Computed values

We ran GGA-PBEsol on CrSnS<sub>2</sub> (P-1, no. 2) and found that its electronic DOS in a window of about ±0.4 eV centered on the Fermi energy is 0.489 states/eV per atom and its max. atomic spin moment m<sub>s</sub> is 2.380 Bohr magnetons.

When a Tl<sub>5</sub>Br<sub>4</sub>I(100) slab (C2/m, no. 12) (13.5 Å slab) is calculated with r2SCAN meta-GGA, the electron affinity (EA) is 2.86 eV.

We ran MS0 on Mg5Zn3O8 (Pm) (remark: doubtful: it includes the strain energy of another functional's geometry) and found that its ΔH<sub>f</sub> is -2.33 eV per atom.

When the (100) surface of LaPdCuSn2 (P21/m) (9.1 Å film) is calculated with r2SCAN meta-GGA, the surface energy per unit area is 1.04 J m⁻².